Simulation summary

Within PBEsol, ZrMoGe4 (P4/mmm) is found to have a shear modulus G of 102 GPa and a tensile modulus of 249 GPa.
Co<sub>5</sub>Ge<sub>2</sub>B (I4/mcm, no. 140) was studied in r2SCAN, where its D<sub>calc</sub> equals 8.77 g cm⁻³, its energy above the lowest-energy combination of other phases equals 79 meV atom⁻¹, its cohesive energy equals 4.72 eV atom⁻¹ and its total DOS at the Fermi energy equals 0.44 per eV per atom.
Al<sub>10</sub>As<sub>4</sub>S<sub>9</sub> (P6<sub>3</sub>, no. 173) was studied in r2SCAN+rVV10, where its D<sub>calc</sub> equals 2.76 g cm⁻³, its energy above the lowest-energy combination of other phases equals 39 meV atom⁻¹ and its cohesive energy equals 4.36 eV atom⁻¹.
Within HSE06, CuAuWTe<sub>4</sub> (Ama2, no. 40) is found to have a computed minimum direct band gap of 0.99 eV.
ordered YGa<sub>0.5</sub>Al<sub>2.5</sub> (P4/mmm, no. 123) was studied in PBEsol, where its magnetic moment per atom equals 0.0 μ_B/atom.
Within r2SCAN's bands fitted to HSE06's (with spin-orbit coupling), PbSnS<sub>2</sub> (P2<sub>1</sub>/c, no. 14) (temperature: 600, bands: hse06, carriers: electrons, doping: 19) is found to have an E<sub>CBM</sub> − E<sub>VBM</sub> of the bands used (HSE06+SOC) of 1.31 eV.
Within HSE06, SrMnBiH (P4/nmm, no. 129) is found to have a computed energy band gap of 0.9 eV.
Within AMSET without the carriers' screening of phonons (r2SCAN's bands fitted to HSE06's, with spin-orbit coupling), Bi<sub>2</sub>AsS<sub>2</sub> (C2/m, no. 12) is found to have a polar optical phonon (POP) fraction of intrinsic hole scattering at 900 K of 98 %, an AMSET p-type PF_best/PF_worst at 900 K and the optimal doping for the best axis of 18.4, a (S²σ)_max for hole doping along the highest-PF axis (AMSET, T = 900 K) of 9.4 μW/(cm K²), an AMSET electrical conductivity at 900 K for a hole concentration of 10¹⁹ cm⁻³ of 151 S/cm and a hole mobility at p = 10¹⁹ cm⁻³ and 900 K (AMSET) of 26 cm²/Vs.
Within phonons at Γ and the response to a field (r2SCAN+rVV10), ordered Mg<sub>0.5</sub>Cd<sub>0.5</sub>Sb<sub>2</sub> (F222, no. 22) (temperature: 600, bands: hse06, carriers: holes, doping: 19) is found to have a static dielectric constant used in AMSET of 20.3 and an effective polar-optical-phonon (POP) energy of 13 meV.
GeBr<sub>2</sub>Cl<sub>2</sub> (F-43m, no. 216) was studied in r2SCAN+D4, where its magnetic moment per atom equals 0.0 μ_B/atom.
Within r2SCAN, SrTaS<sub>3</sub> (Pnma, no. 62) is found to have a bulk elastic modulus of 66 GPa.
the schafarzikite-type ZnSb<sub>2</sub>O<sub>4</sub> (100) surface was studied in r2SCAN, where its surface energy equals 0.4 J/m^2.